First-principles data

- Be2Cd2STe3 [Pmm2]: PET-MAD-S 1.6 (machine-learned potential) formation enthalpy -0.55 eV per atom
- Y4SnN2S [P-6m2]: DFT-r2SCAN formation enthalpy -1.72 eV per atom
- MgSnN2 [Cm]: vdW-DF2 formation enthalpy -0.38 eV per atom
- LaAuAl [Imm2]: vdW-DF3-opt1 (remark: doubtful: it includes the strain energy of another functional's geometry) formation enthalpy -0.77 eV per atom
- K3Hf2ZrTe6 [Cm]: DFT-r2SCAN formation enthalpy -1.08 eV per atom
- Zr2PdSi2 [Immm]: DFT-HSE06 formation enthalpy -1.06 eV per atom
- Hf4C2SiSn [P-6m2]: WC (remark: doubtful: it includes the strain energy of another functional's geometry) formation enthalpy -0.85 eV per atom
- Y2SnS4 [C2/m]: DFT (LDA) formation enthalpy -1.71 eV per atom
- Sn3C6Si [R3m]: PET-OMat-S (machine-learned potential) formation enthalpy 0.96 eV per atom
- V4Si3Ge [R3]: PET-OMAD-S (machine-learned potential) formation enthalpy -0.47 eV per atom
- CAl4Cl6O [R3m]: r2SCAN+D3(BJ)-ATM formation enthalpy -1.08 eV per atom
- Cu2CoSiSe4 [I-42m]: DFT-HSE06 (remark: doubtful: it includes the strain energy of another functional's geometry) formation enthalpy -0.49 eV per atom